Computed values

| Formula | Case | Method | Remark | Result |
|---|---|---|---|---|
| WSe₂ monolayer | one impact of a neutral 15 eV Ar atom, incident normally, aimed 0.1 Å from the top W atom, path 1.84 Å from an outermost Se and 1.87 Å from another outermost Se, slab at 0 K, depth is distance below the host's highest atom, negative above it | r2SCAN molecular dynamics | one trajectory, not a mean | rise in potential energy 65 fs into the simulation 8.11 eV; rise in potential energy 79.5 fs into the simulation 7.16 eV; rise in potential energy 92.7 fs into the simulation 6.09 eV; rise in potential energy 105.7 fs into the simulation 5.79 eV; rise in potential energy 147.4 fs into the simulation 4.47 eV; rise in potential energy 229.8 fs into the simulation 5.27 eV |
| silicon (110) terminated by hydrogen on each top silicon atom, then given 3.2 more hydrogen atoms per nm² | recoil ejection of H from the surface, single recoil event of 4.327 eV, outermost H knocked outward at 0° to the surface normal, 1 H-Si bond to the substrate, 1.25 nm² supercell at 0 K | r2SCAN molecular dynamics | - | rise in potential energy 1.93 fs into the simulation 0.80 eV; rise in potential energy 4.21 fs into the simulation 2.12 eV; rise in potential energy 7.22 fs into the simulation 3.09 eV; rise in potential energy 11.19 fs into the simulation 3.51 eV; rise in potential energy 17.86 fs into the simulation 3.76 eV |
| bare anatase TiO2(101) | recoil ejection of O from the surface, 9.531 eV recoil of the topmost O atom (2 O-Ti bonds to the surface) at 25° to the outward normal, random open azimuth, 1.16 nm² supercell, 0 K, one trajectory | r2SCAN molecular dynamics | - | rise in potential energy 6.16 fs into the simulation 2.61 eV; rise in potential energy 12.83 fs into the simulation 5.47 eV; rise in potential energy 23.12 fs into the simulation 6.92 eV; rise in potential energy 34.39 fs into the simulation 7.78 eV; rise in potential energy 51.13 fs into the simulation 8.16 eV |
| GaN(0001) with 0.75 ML F (three per four top-layer Ga atoms) | recoil ejection of N from the surface, N atom 2.34 Å below the topmost atom, with 4 N-Ga bonds to the surface, 11.44 eV recoil along the outward surface normal, 1.05 nm² cell, 0 K, single trajectory | r2SCAN molecular dynamics | - | rise in potential energy 4.37 fs into the simulation 1.22 eV; rise in potential energy 9.12 fs into the simulation 3.28 eV; rise in potential energy 13.68 fs into the simulation 5.52 eV; rise in potential energy 20.43 fs into the simulation 7.08 eV; rise in potential energy 29.15 fs into the simulation 8.06 eV; rise in potential energy 40.68 fs into the simulation 8.38 eV |
| pristine Si₀.₅Ge₀.₅(100) in the p(2×2) asymmetric-dimer configuration | one impact of a neutral 15 eV Ar atom, θ_i = 0°, aim point 0.1 Å off the centre of the largest gap between the top atoms, impact parameters 0.51 Å to Ge (2.9 Å below the top) and 1.52 Å to Ge (4.3 Å below the top), T = 0 K, depth zero at the host's topmost atom and positive inward | r2SCAN molecular dynamics | one trajectory, not a mean | rise in potential energy 48.7 fs into the simulation 10.05 eV; rise in potential energy 63.6 fs into the simulation 6.06 eV; rise in potential energy 91.8 fs into the simulation 7.19 eV; rise in potential energy 121.5 fs into the simulation 7.94 eV; rise in potential energy 161 fs into the simulation 7.62 eV; rise in potential energy 186.6 fs into the simulation 6.51 eV |
| clean Pt(111) surface after addition of 1.2 Cl/nm² | recoil ejection of Cl from the surface, PKA: outermost Cl with 3 Cl–Pt bonds to the surface, E_PKA = 3.014 eV, direction: outward normal, cell: 0.80 nm², temperature: 0 K, one trajectory | r2SCAN molecular dynamics | - | rise in potential energy 14.49 fs into the simulation 0.58 eV; rise in potential energy 27.71 fs into the simulation 1.30 eV; rise in potential energy 47.81 fs into the simulation 1.99 eV; rise in potential energy 73.92 fs into the simulation 2.31 eV; rise in potential energy 105.18 fs into the simulation 2.48 eV |
| AlN(0001) with 0.75 ML F (three per four top-layer Al atoms) | recoil ejection of AlF from the surface, single trajectory, E_recoil = 13.7 eV, AlF with its bridging ligands kicked collectively along the outward normal, 3 Al–N + 1 F–Al bonds to the surface, Al depth 1.81 Å below the top atom, cell area 1.00 nm², 0 K | r2SCAN molecular dynamics | - | rise in potential energy 7.24 fs into the simulation 1.63 eV; rise in potential energy 15.16 fs into the simulation 4.35 eV; rise in potential energy 24.25 fs into the simulation 6.82 eV; rise in potential energy 36.52 fs into the simulation 8.46 eV; rise in potential energy 54.69 fs into the simulation 9.91 eV; rise in potential energy 77.36 fs into the simulation 9.76 eV |
| hydroxylated m-ZrO₂(-111), 4.5 OH nm⁻² in bridging sites | recoil ejection of Zr from the surface, Zr atom 2.05 Å below the topmost atom, with 6 Zr-O bonds to the surface, 23.0 eV recoil along the outward surface normal, 1.33 nm² cell, 0 K, single trajectory | r2SCAN molecular dynamics | may be off, as the trajectory didn't conserve energy well | rise in potential energy 90.88 fs into the simulation 13.36 eV; rise in potential energy 131.77 fs into the simulation 13.92 eV; rise in potential energy 166.27 fs into the simulation 14.81 eV; rise in potential energy 192.8 fs into the simulation 15.70 eV |
| O-substituted TiN(100) (2.8 O per nm² on N sites), initially bare | recoil ejection of TiO from the surface, Ti at z_top − 0.22 Å (z_top = highest atom), TiO kicked as one unit along the outward normal with its shared ligands, bonded to the surface via 3 Ti-N, 1 Ti-O and 4 O-Ti, A = 0.71 nm², T = 0 K, 11.07 eV recoil, single trajectory | r2SCAN molecular dynamics | - | rise in potential energy 9.24 fs into the simulation 1.26 eV; rise in potential energy 19.42 fs into the simulation 2.96 eV; rise in potential energy 30.68 fs into the simulation 4.74 eV; rise in potential energy 43.76 fs into the simulation 5.97 eV; rise in potential energy 59.07 fs into the simulation 7.27 eV; rise in potential energy 78.57 fs into the simulation 8.36 eV |
| α-quartz SiO2(0001) with 9.7 geminal silanols per nm², after 9.7 exchanges per nm² of OH for Cl | one impact of a neutral 50 eV Ar atom, incident along the normal, on a line that passes 1.93 Å from Cl 0.7 Å above the top and 0.54 Å from O 1.4 Å below the top, slab at 0 K, depths below the host's highest atom, negative above it | r2SCAN molecular dynamics | one trajectory, not a mean | rise in potential energy 26.5 fs into the simulation 13.54 eV; rise in potential energy 30.4 fs into the simulation 20.19 eV; rise in potential energy 78.4 fs into the simulation 29.18 eV; rise in potential energy 226.3 fs into the simulation 21.31 eV; rise in potential energy 423.1 fs into the simulation 15.51 eV; rise in potential energy 588.7 fs into the simulation 13.00 eV |
| bare Mo(110) | one impact of a neutral 50 eV Ar atom, incident along the normal, on a line that passes 0.87 Å from Mo at the top and 0.84 Å from Mo 2.1 Å below the top, slab at 0 K, depths below the host's highest atom, negative above it | r2SCAN molecular dynamics | one trajectory, not a mean | rise in potential energy 143.1 fs into the simulation 25.55 eV; rise in potential energy 437.1 fs into the simulation 13.29 eV |
| bare 4H-SiC(11-20) | recoil ejection of Si from the surface, Si atom 0.23 Å below the topmost atom, with 3 Si-C bonds to the surface, 14.0 eV recoil along the outward surface normal, 1.07 nm² cell, 0 K, single trajectory | r2SCAN molecular dynamics | - | rise in potential energy 54.75 fs into the simulation 10.94 eV; rise in potential energy 69.74 fs into the simulation 11.54 eV; rise in potential energy 90.53 fs into the simulation 11.64 eV |